DFT results

When the reaction Mo(NtBu)2(NMe2)2 → Mo(NtBu)2(NMe2)* + NMe2* (Mo(NtBu)2(NMe2)2 = bis(tert-butylimido)bis(dimethylamido)molybdenum) at a full inhibitor layer of butanethiol (bound by BuSH → C4H9S* + ½ H2; 6.1 per nm²) on W(110) (clean surface) (1.48 nm² cell) is calculated with rev-vdW-DF2//r²SCAN+rVV10 (remark: not checked against measurements; a surface atom is drawn up, over an unknown barrier; from a constrained structure, not a true saddle), the apparent barrier (transition state vs. separated reactants) is 8.95 eV, the ΔE‡ (from the adsorbed state) is 9.46 eV and the inhibitor-induced shift in transition-state energy (inhibited minus uninhibited surface, each at its best site) is 13.70 eV.
We ran r²SCAN+rVV10 on TiBr4 adsorbed on a full inhibitor layer of aniline (bound by aniline → C6H6N* + ½ H2; 4.5 per nm²) on clean TiN (100) facet (1.78 nm² cell) and found that its closest approach of the molecule's Br to any inhibitor H atom is 3.00 Å, its z(Ti, precursor) − z(top heavy atom, undisturbed layer) is 3.7 Å and its adsorbate net charge from Bader analysis is -0.24 e.
We ran ωB97M-V//r²SCAN+rVV10 on the reaction Hf(MeCp)2Me(OMe) → Hf(MeCp)2(OMe)* + Me* (Hf(MeCp)2Me(OMe) = methoxo(methyl)bis(methylcyclopentadienyl)hafnium) on pristine amorphous HfO₂ (1.19 nm² cell) (remark: not checked against measurements; one patch of a glass that a learned potential made) and found that its E(adsorbed products) − E(separated reactants) is -3.12 eV.
We ran transition-state theory on optB88-vdW//r²SCAN+rVV10 on the reaction Ru(EtCp)(dmpd) → C14H19Ru* + H* (by C-H scission; Ru(EtCp)(dmpd) = (2,4-dimethylpentadienyl)(ethylcyclopentadienyl)ruthenium) at a full inhibitor layer of 3-hexyne (bound by hexyne → C6H9* + ½ H2; 2.7 per nm²) on Cu(111) (clean surface) (1.48 nm² cell, gas at 10 Pa) (remark: not checked against measurements; a product has no bond to the surface, and might desorb; an unconfirmed saddle; assumes that the H is carried off; the inhibitors move aside, over an unknown barrier; with estimated vibrations) and found that its log10 of the net rate per site in s⁻¹ at 150 °C, for this reaction in the absence of competing ones is -12.6, its log10 of the net rate per site in s⁻¹ at 250 °C, for this reaction in the absence of competing ones is -10.4 and its log10 of the net rate per site in s⁻¹ at 350 °C, for this reaction in the absence of competing ones is -8.8.
We ran transition-state theory on r²SCAN+rVV10 on the reaction Ru(EtCp)2 → RuC14H17* + H* (Ru(EtCp)2 = bis(ethylcyclopentadienyl)ruthenium) at a full inhibitor layer of butanethiol (bound by BuSH → C4H9S* + H*; 0.7 per nm²) on dried non-crystalline SiO₂ featuring exposed, strained Si sites and free OH groups at an areal density of 1.4 nm⁻² (1.45 nm² cell, gas at 10 Pa) (remark: not checked against measurements; from a constrained structure, not a true saddle; one patch of a glass that a learned potential made; the product can fall back, so it assumes a further step that takes 1 s; the slab has a lower form; with estimated vibrations) and found that its log10 of the net rate per site in s⁻¹ at 150 °C, for this reaction in the absence of competing ones is -17.6, its log10 of the net rate per site in s⁻¹ at 250 °C, for this reaction in the absence of competing ones is -17.3 and its log10 of the net rate per site in s⁻¹ at 350 °C, for this reaction in the absence of competing ones is -17.1.
When the reaction [C4H9S]* + SiH(NMe2)3 → NMe2* + [C4H9S]SiH(NMe2)2 (SiH(NMe2)3 = tris(dimethylamino)silane) at a full inhibitor layer of butanethiol (bound by BuSH → C4H9S* + ½ H2; 5.7 per nm²), less one molecule per cell, on bare Ru(0001) (1.57 nm² cell, gas at 10 Pa) is calculated with transition-state theory on rev-vdW-DF2//r²SCAN+rVV10 (remark: not checked against measurements; from a constrained structure, not a true saddle; with estimated vibrations), the log10(k/s⁻¹) from the adsorbed state at 250 °C is -35.0.